1. MoOCl4(ads) → MoCl4(ads) + O(ads) on MoSi2(112) (tetragonal, Si termination, Cl precoverage 6.5 nm⁻²), cell cross-section 1.24 nm^2: harmonic transition-state theory on rev-vdW-DF2 (remark: this method missed its lab check on clean surfaces' barriers; the surface itself rearranges; the layer rearranges into a higher form than its reference, and a lower one may exist; an adsorbed state may be short-lived; may include a further rebuilding of the surface; the barrier may be far too high, as the top wasn't joined to the reactant; no saddle, as the path falls straight to the products; may be too fast, as any rise to the separated fragments isn't counted) log10 of the forward rate constant in s⁻¹ (200 °C) 5.2, log10 of the forward rate constant in s⁻¹ (300 °C) 6.1, log10 of the forward rate constant in s⁻¹ (400 °C) 6.8
2. copper dialuminide (space group I4/mcm), substitutional-interstitial Ru-O pair (Ru on the Cu site), θ structure, 96-site cell, d = 5.71 Å, no host atom neighbouring both, O with 4 Al neighbours: r²SCAN change in the relaxation volume on pairing 0.3 Å³, largest displacement of a host atom 0.23 Å, Bader charge of Ru -3.91 e, shortest Ru-Cu distance 2.50 Å, displacement of Ru off the lattice site 0.02 Å, Bader charge of O -1.83 e
3. clean InAs(001) with the β2(2×4) reconstruction, reaction AsH3(g) → AsH2* + H* (dissociative adsorption; AsH2 goes to the In atom and H to the As atom) at a threefold atom at the trench's edge and the dimer atom that it bears (bare In and bare As), periodic surface cell, 2.96 nm²: RPBE//r²SCAN+rVV10 (remark: not checked against measurements) adsorption energy before reaction (negative if bound) 0.02 eV, reaction energy (from the separated reactants to the product) -0.24 eV
4. baddeleyite-type hafnium oxide, Ta_Hf-N_i associate, charge +1, spin 1/2, about C1 symmetry, nucleus: O with 1 Ta at 2.00 Å and 2 Hf at 2.09 to 2.14 Å, 2.93 Å from the atom with the most spin: HSE (remark: this charge is never the stable one; the sign means little, as η is near 1) quadrupole coupling eQVzz/h of ¹⁷O -2.25 MHz, field-gradient asymmetry η 0.97
5. reaction of NbHF4 with H2 to form NbH2F3 and HF in the gas phase: transition-state theory with Eckart tunneling on ωB97M-V//ωB97X-D3(BJ) (remark: this method missed its lab check on rates) log10 of the rate constant in cm³ molecule⁻¹ s⁻¹ (100 °C, high-pressure limit) -32.9, log10 of the rate constant in cm³ molecule⁻¹ s⁻¹ (200 °C, high-pressure limit) -28.4, log10 of the rate constant in cm³ molecule⁻¹ s⁻¹ (300 °C, high-pressure limit) -25.5, log10 of the rate constant in cm³ molecule⁻¹ s⁻¹ (400 °C, high-pressure limit) -23.5
6. the reaction CO* → C* + O* on Mo(110) precovered with 6.2 I per nm², 1.12 nm² cell: RPBE//rev-vdW-DF2 (remark: the barrier may be too high, as the path starts above the reactants' lowest state; any barrier to entering the layer is left out) energy of the transition state relative to the gas-phase reactant 0.44 eV
7. 4H-SiC (space group P6₃mc) in which Mn replaces 6.25% of the C atoms (3.0×10²¹ cm⁻³), ordered neutral dopants, h site next to 4 Si, undoped-host r2SCAN lattice, site symmetry Cs, no SOC: r²SCAN (remark: not checked against measurements; another form is close in energy, and other methods may prefer it; the conduction band edge is ill-defined) shift on doping of the lowest level into which the conduction band edge splits (minority spin) -0.568 eV, spectral weight of the lowest level into which the conduction band edge splits (minority spin) 23 %, shift on doping of the second-lowest level into which the conduction band edge splits (minority spin) 0.158 eV, spectral weight of the second-lowest level into which the conduction band edge splits (minority spin) 21 %, shift on doping of the third-lowest level into which the conduction band edge splits (minority spin) 0.249 eV, spectral weight of the third-lowest level into which the conduction band edge splits (minority spin) 28 %
8. non-crystalline Na2Si2O5, one H2 molecule, at one cell's bottleneck, in a ring of 2 Na, 3 Si and 5 O atoms, centred 2 Å from the nearest atom of the undisturbed glass, closest contact H to O 2.15 Å: r²SCAN on r²SCAN+rVV10 geometries (remark: not checked against measurements; a learned potential made the glass; a lower path may be missing) barrier to permeation (highest point of the easiest path through the glass, relative to the free gas) 0.87 eV, barrier to diffusion (highest point of the easiest path through the glass, relative to the lowest site) 0.95 eV